Simulation summary

Task: estimate the WC result for Fe3Co3Ni2 (Pmmm).
Answer: net magnetic moment μ 1.7 Bohr magnetons per atom

Task: estimate the PET-OMat-S (machine-learned potential) result for NbPdSi2 (Pmma).
Answer: enthalpy of formation -0.4 eV/atom

Task: estimate the DFT (LDA) result for zinc-blende InP (F-43m) (-1.5% biaxial strain in the (001) plane).
Answer: minimum optical phonon frequency ω_min at the Γ point (imaginary modes negative) 310.7 cm^-1

Q: What does PET-OMat-S (machine-learned potential) give for Ru2Cu (P4/mmm)?
A: The single-crystal elastic constant C11 is 293.7 GPa, the single-crystal elastic constant C12 is 10.97 GPa, the single-crystal elastic constant C13 is 164.4 GPa, the single-crystal elastic constant C33 is 369.2 GPa and the single-crystal elastic constant C44 is 103.6 GPa.

Q: What does mBJ give for AlN (P6_3/mmc) (under an applied pressure of 1.5 GPa)?
A: The average electron effective mass is 0.35 mₑ.

Q: What does DFT (r2SCAN) give for GeC (Pm)?
A: The unit cell dimension a is 5.093 angstrom, the b is 2.802 angstrom, the c is 10.54 angstrom, the density is 5.608 g/cm3, the avg. NN distance rNN is 1.798 angstrom and the lattice angle β of the conventional cell is 91.38 deg.

Q: What does SevenNet-0+D3(BJ) (machine-learned potential) give for Pb2In2O5 (Ima2) (remark: without LO-TO splitting)?
A: The highest phonon wavenumber at q = 0 (without LO–TO splitting) is 601 cm^-1.

Task: estimate the PET-OMAD-S+D3(BJ) (machine-learned potential) result for In2O3 (C2/m) (under biaxial strain of +2% in the (100) plane, other dimensions fixed).
Answer: E_strain 10.41 meV/atom and average in-plane stress (tensile positive) 6.107 GPa

Task: estimate the WC result for Co2NiCu2 (P3m1) (remark: doubtful).
Answer: net magnetic moment μ 0.2 Bohr magnetons per atom

Task: estimate the optB88-vdW result for Hf3SSe5 (R3) ((0001) plane strained biaxially by -1%).
Answer: harmonic mean of the directional hole effective masses 0.280 mₑ, E_strain 2.298 meV/atom and average in-plane stress (tensile positive) -1.482 GPa

Q: What does PET-MAD-S 1.6 (machine-learned potential) give for CuRu2P2I2 (F-43m)?
A: The V/N is 22 Å^3/atom.

Q: What does GFN1-xTB (tight binding) give for Hf2Ti5N7 (C2/m) (ordered, space group C2/m, 48% unlike pairs)?
A: The configurational energy relative to the ordered C2/m structure containing 52% unlike pairs is 21.88 meV/atom.

Q: What does DFT (PBE) give for In2GaSb3 (P3m1)?
A: The unit cell dimension a is 4.602 angstrom, the c is 11.25 angstrom, the density is 5.348 g/cm3 and the avg. NN distance rNN is 2.784 angstrom.

Q: What does DFT (PBEsol) give for a two-dimensional crystal of ordered W0.5Mo0.5Se2?
A: The electron affinity χ is 3.8 eV.

Task: estimate the PET-OMat-S (machine-learned potential) result for Mn (I4/mmm) (under an applied pressure of 6 GPa).
Answer: enthalpy referenced to the body-centred cubic phase -57.63 meV/atom

Q: What does DFT (PBEsol) give for ScTlTe2 (I4/mcm) (remark: doubtful)?
A: The harmonic mean of the directional hole effective masses is 0.422 mₑ.

Q: What does DFT (PBEsol) give for Ta2NbN3 (P-6) ((0001) plane strained biaxially by +1%)?
A: The density of states N(E) averaged over approximately EF ± 0.2 eV is 0.107 states/eV per atom, the E_strain is 4.620 meV/atom and the average in-plane stress (tensile positive) is 6.663 GPa.

Q: What does DFT (PBEsol) give for α-B (R-3m) (+2.4% shear strain between [1-100] and [0001]) (remark: without LO-TO splitting)?
A: The highest phonon wavenumber at q = 0 (without LO–TO splitting) is 1189 cm^-1.

Q: What does DFT (PBEsol) give for ordered Ta0.5Nb0.5O2 (P-42_1m) (+2.25% [001]/[100] shear strain)?
A: The density of states N(E) averaged over approximately EF ± 0.4 eV is 0.457 states/eV per atom.

Task: estimate the DFT (r2SCAN) result for LiCdF3 (Pm-3m).
Answer: enthalpy of formation -2.6 eV/atom

Q: What does DFT (PBEsol) give for HfZr4TiN6 (Pm)?
A: The unit cell dimension a is 5.511 angstrom, the b is 3.175 angstrom, the c is 7.781 angstrom, the density is 8.238 g/cm3, the avg. NN distance rNN is 2.216 angstrom and the lattice angle β of the conventional cell is 90.09 deg.

Q: What does AM05 give for SnGePb (Imm2)?
A: The density of states N(E) averaged over approximately EF ± 0.2 eV is 0.148 states/eV per atom.

Q: What does DFT (PBEsol) give for LiZn2 (P6/mmm)?
A: The density of states N(E) averaged over approximately EF ± 0.2 eV is 0.256 states/eV per atom and the ⟨vF⟩ is 10.37 10⁵ m/s.

Q: What does DFT (PBE) give for In (Pm-3m)?
A: The density of states N(E) averaged over approximately EF ± 0.2 eV is 0.557 states/eV per atom and the ⟨vF⟩ is 13.16 10⁵ m/s.